First-principles data

## Tl16Hg7NbTe16 (P1)
r2SCAN+rVV10 results
theoretical band gap: 0.47 eV

## Mg3TeSe2 (Cc)
DD-r2SCANH with spin-orbit coupling results
theoretical band gap: 3.97 eV

## Sc6Pd7Al16 (Fm-3m)
r²SCAN results
theoretical band gap: 0.00 eV

## YHf2N3 (P63mc)
r²SCAN results
theoretical band gap: 0.00 eV